Calculated properties

Crystal	Symmetry	System	Functional	Result
4H-CSi	-	initialized in form 1 of P63mc	PET-OMat-S (machine-learned potential)	relative energy vs. the P3m1 polymorph -537.8 meV per atom
tetragonal Ir₂TiW	P4/mmm	-	PBEsol	formation enthalpy -0.54 eV per atom
orthorhombic C₂CrMo	Pmm2	-	PBEsol	density 7.790 g/cm^3; mean nearest-neighbour (NN) spacing 2.080 Å; unit cell dimension a 2.721 Å; lattice constant b 2.799 Å; cell length c 4.814 Å; average distance from the Cr site to its 6 nearest neighbors 2.073 Å
tetragonal BaO₆PbSn₂	P4/mmm	uniaxially strained by +0.8% along [110]	PBEsol	theoretical lowest direct band-gap energy E_dir 1.770 eV